Compound  Space group  Method  Result
ordered ReSSe0.5Te0.5  #6  vdW-DF  density of states within about 0.2 eV of the Fermi energy 0.333 states/eV per atom
Y4Co2Sn5  #12  DFT-PBEsol  E_form -0.67 eV atom⁻¹